Formula & Symmetry & Functional & Density [g/cm³] & Energy above competing phases [meV/atom] & Cohesive energy [eV/atom] \\
\hline
tetragonal Hf2TiIr3Bi2Sb & I-4m2, tetragonal & r2SCAN & 13.31 & 33 & 5.87 \\
KAsP2O7 & P-1 & r2SCAN & 3.21 & 14 & 4.88 \\
AgCdSbSe4 & I-4 & r²SCAN+rVV10 & 5.73 & 56 & 2.88 \\
YWMoO6 & P312 & r2SCAN & 6.70 & 103 & 6.48 \\